First-principles data

When GaV2C (space group R3m, rhombohedral) is calculated with hybrid DFT (HSE06) (remark: without LO-TO splitting), the highest phonon wavenumber at q = 0 (without LO–TO splitting) is 710 cm⁻¹. When MgCu2SiSeTe3 (space group Cm) (+2.25% biaxial strain in the (001) plane, other dimensions held) is calculated with PET-MAD-S 1.6 (machine-learned potential) (remark: without LO-TO splitting), the highest phonon wavenumber at q = 0 (without LO–TO splitting) is 349 cm⁻¹. When CuNiN (space group P4/nmm, tetragonal) (at 12 GPa) is calculated with DFT (r2SCAN), the average volume per atom is 9.0 Å^3/atom. We ran DFT (LDA) on hafnium triselenide (HfSe3) (space group P2_1/m, monoclinic) (-1.5% biaxial strain in the (001) plane) and found that its DOS near E_F (about ±0.2 eV) is 0.101 states/eV per atom.